| compound | symmetry | system | functional | remark | width-normalized ballistic conductance at ΔEF = -0.2 eV [G₀/nm] | width-normalized ballistic conductance at ΔEF = -0.1 eV [G₀/nm] | width-normalized ballistic conductance at ΔEF = +0.1 eV [G₀/nm] | width-normalized ballistic conductance at ΔEF = +0.2 eV [G₀/nm] |
|---|---|---|---|---|---|---|---|---|
| cobalt disilicide | Fm-3m | unsupported (111) film with a thickness of 0.61 nm, made, 6-atomic-layer slab, both surfaces Si-terminated, unrelaxed spacing of 0.77 Å to the subsurface Co layer, ordered N adlayer (8.2 atoms/nm²) on the top surface, T = 300 K, transport along [10-1] | r2SCAN | not checked against measurements; the adsorbed layer is unstable against desorbing as molecules | 5.94 | 5.51 | 4.66 | 4.11 |
| Ir | Fm-3m | free-standing 3.08 nm thick (100) film, 16 atomic layers, 300 K, current along [011] | r2SCAN | not checked against measurements | 64.2 | 65.3 | 68.3 | 68.1 |